Calculated properties

Formula & Case & Theory & Remark & O K-edge onset energy (σ = 0.25 Mb) [eV] & O K-edge XAS centroid (528–548 eV) [eV] & O K-edge XAS peak position (1st of 3 peaks) [eV] & Energy of the 2nd of 3 peaks in the O K-edge XANES [eV] & O K-edge absorption peak energy (3rd of 3 peaks) [eV] \\
\hline
InGaZnO$_{4}$ (amorphous, quench rate = 3 K/ps) & O atom (neighbours Ga at 1.84 Å (which has 4 O), Ga at 1.88 Å (4 O), In at 2.09 Å (6 O)), pristine, quenched model 7, 1 eV broadening, energies calibrated against the measured ZnO peak & r²SCAN with a full core hole & such values missed their lab check; a learned potential made the glass & 532.76 & 538.78 & 534.4 & 539.3 & 547.2 \\